bare wurtzite ZnO(10-10), N atom (in C4H12HfN2; bonded to 2 C and Hf, and to Zn of the surface; one of 2 alike) of the adsorbed product of the step Hf(NMe2)3* → Hf(NMe2)2* + NMe2* (earlier: Hf(NMe2)4 dissociates at its bond to NMe2), coverage 0.75 per nm²; r2SCAN ΔSCF on r2SCAN+rVV10 geometries (remark: not checked against measurements; the product may have lower forms); N 1s binding energy shift relative to N bonded to 2 C and one Hf in gas-phase TDMAH: 0.40 eV; initial-state N 1s binding energy shift (vs. N bound to 2 C and Hf in gaseous TDMAH): 1.57 eV; N 1s final-state shift referenced to N bonded to 2 C and Hf in gaseous TDMAHf: -1.17 eV
Er-doped polar orthorhombic HfO2 (Pca2₁) with Er on 6.25% of cation sites and charge-compensating vacancies on 1.56% of O sites, cell and ions relaxed to zero stress, single Hf30Er2O63 SQS cell; r2SCAN+rVV10 (remark: not checked against measurements; 4f levels left out); computed electronic band gap (counting any defect levels): 3.81 eV
MoF6 adsorbed on β-Si3N4(0001) with 6.0 NH2 and 6.0 NH per nm², coverage 0.67 per nm², reacted: split into MoNH2F5 (with NH2 from the surface, unbound) and F (on Si), 1 Mo-F bond opened; RPBE-D3//r2SCAN+rVV10 (remark: not checked against measurements; other products may be lower); adsorption energy of the reacted state relative to the gas-phase molecule (negative if exothermic): -1.39 eV
reaction Ta(N(CH3)2)2(NH2)* → Ta(N(CH3)2)(NH2)* + N(CH3)2* on N-terminated ε-TaN(10-11); optB88-vdW//rev-vdW-DF2 (remark: this method puts whole depositions too far uphill); ΔEr (each adsorbed species calculated separately): -0.34 eV